Calculated properties

According to vdW-DF-cx, the (10-10) surface of MgSc2B6 (P6/mmm) (4.7 Å film) (remark: doubtful: it includes the strain energy of another functional's geometry) has a surface energy per unit area of 3.36 J m⁻².

According to HSE06+D3, a sheet of AlSCl (P3m1) (2 layers) has an energy of cleavage of 0.25 J m⁻².

According to MACE-MPA-0 (machine-learned potential), the (100) ZnCu2Sc2 surface (P4/mbm, No. 127) (t_film = 3.5 Å) has a surface energy per unit area of 1.27 J m⁻².

According to DFT (r2SCAN), the (100) NbScSi surface (P4/nmm, No. 129) (t_film = 3.8 Å) has an electronic DOS in a window of about ±0.2 eV centered on the Fermi energy of 1.026 states/eV per atom.

According to CHGNet 0.3.0 (machine-learned potential), the (110) surface of ScTa4Fe5 (P4/mmm) (8.6 Å film) has a surface energy per unit area of 1.18 J m⁻².

According to GAM, a neutral Ge monovacancy (site 1 of 5) in AlZr4Ge7 (C2, No. 5) (48 atoms per supercell, pure elements as reference) (remark: doubtful: it includes the strain energy of another functional's geometry) has an energy of formation of 3.35 eV.

According to hybrid DFT (HSE06), Sc substituting for In (site 1 of 2) in In2GaAl5N8 (Cm) (1 in 4) has a theoretical widest DOS gap near the Fermi level E_F of 3.605 eV and a theoretical highest occupied to lowest unoccupied eigenvalue gap of 3.605 eV.

According to r2SCAN+D4+SOC, CuK2Rb3AsP (R3m, No. 160) (remark: doubtful) has a harmonic mean of the directional hole effective masses of 1.445 m₀.

According to DFT (PBEsol), a neutral N interstitial defect in SnZn8Au6 (R-3, No. 148) (30-atom host supercell) has a maximum host-atom displacement of 2.118 Å.

At the TASK level, P substituting for As (site 2 of 5) in In2Al8As5Sb5 (P1) (1 in 10) shows a theoretical widest DOS gap near the Fermi level E_F of 1.478 eV and a theoretical highest occupied to lowest unoccupied eigenvalue gap of 1.478 eV.

According to DFT (r2SCAN), a neutral Cu-on-Co antisite in CoCuAl6 (Pmmm) (32-atom cell) has an electronic DOS in a window of about ±0.4 eV centered on the Fermi energy of 0.410 states/eV per atom.

At the hybrid DFT (HSE06) level, Sr2SnSbP (Cm) shows a ρ of 4.750 g/cc, a mean NN distance of 2.899 Å, a unit-cell edge length a of 21.24 Å, a lattice constant b of 4.236 Å, a cell parameter along the c axis of 6.943 Å and a cell angle beta (conventional cell) of 90.90 deg.

At the AM05 level, the (010) Zr2MnIn2S6 surface (C2/m, No. 12) (t_film = 5.4 Å) (remark: not the ground state) shows a magnetic moment per atom of 0.35 μ_B/atom.

According to hybrid DFT (HSE06), the (001) YAsTe surface (Pnma, No. 62) (t_film = 8.0 Å) (remark: doubtful: it includes the strain energy of another functional's geometry) has a surface energy per unit area of 0.73 J m⁻².

According to DFT (r2SCAN), neutral antisite Sb on the Ge sublattice in Zr5Ge2Sb (Fmmm, No. 69) (32 atoms per supercell, pure elements as reference) has an energy of formation of 0.38 eV.

At the DFT (r2SCAN) level, the (100) PdV surface (P4/nmm, No. 129) (t_film = 13.8 Å) (remark: doubtful: a missing or small moment may come from starting with too little spin, or none) shows an electronic DOS in a window of about ±0.2 eV centered on the Fermi energy of 1.113 states/eV per atom.